{"formula": "hexagonal KTaSe2", "sg": "P6_3/mmc", "xc": "r²SCAN+rVV10", "calculated density [g/cm3]": 7.04, "formation energy with respect to competing phases [meV atom⁻¹]": 62, "cohesive energy E_c [eV per atom]": 4.73}
{"formula": "rock-salt InAs", "sg": "Fm-3m", "lab value": "bulk modulus 40.6 GPa (6-coordinate, high-pressure phase)", "xc": "r2SCAN", "bulk modulus B [GPa]": 72}
{"formula": "orthorhombic In2TiO5", "sg": "Pnma", "xc": "r2SCAN", "formation energy from the elements [eV per atom]": -2.4}
{"formula": "trigonal LiCo14Ni6", "sg": "P-3m1", "xc": "r2SCAN", "remark": "the magnetic order is undecided", "largest atomic magnetic moment [μB]": 1.93, "saturation magnetization [T]": 1.52, "magnitude of the spin polarization at the Fermi level [%]": 54, "ferromagnetic stabilization energy relative to the lowest competing magnetic order [meV per magnetic atom]": 0.0}
{"formula": "tetragonal Mg2Cu", "sg": "I4/mcm", "xc": "r2SCAN", "shear modulus [GPa]": 27, "Young's modulus (Y) [GPa]": 71}
{"formula": "Ce6SiO12", "sg": "R-3", "xc": "r2SCAN", "remark": "the magnetic order is undecided", "largest atomic magnetic moment [μB]": 0.63, "saturation magnetization [T]": 0.17, "magnitude of the spin polarization at the Fermi level [%]": 100, "ferromagnetic stabilization energy relative to the lowest competing magnetic order [meV per magnetic atom]": 4}
{"formula": "triclinic BiScO4", "sg": "P-1", "case": "(203) surface plane", "xc": "HSE06, as a correction to r²SCAN+rVV10", "ionization energy (HSE06) [eV]": 7.68, "depth of the HSE06 conduction band edge below the vacuum level at the most stable surface [eV]": 5.24}
{"formula": "rhombohedral Mg4Al11O20", "sg": "R-3m", "xc": "r2SCAN", "formation energy from the elements [eV per atom]": -3.2}
{"formula": "La4GeV3O16", "sg": "C222", "xc": "r²SCAN+U", "calculated band gap [eV]": 0.0}
{"formula": "rhombohedral TlScS2", "sg": "R-3m", "case": "(0001) surface plane, another termination", "xc": "r²SCAN+rVV10", "remark": "may be polar", "surface energy [J/m2]": 0.9}
{"formula": "rhombohedral Sr2Al8C7", "sg": "R-3m", "xc": "r2SCAN", "bulk modulus B [GPa]": 140}
{"formula": "tetragonal EuZn7Ni8(CN)32", "sg": "P-42m", "xc": "HSE06", "calculated band gap [eV]": 2.1}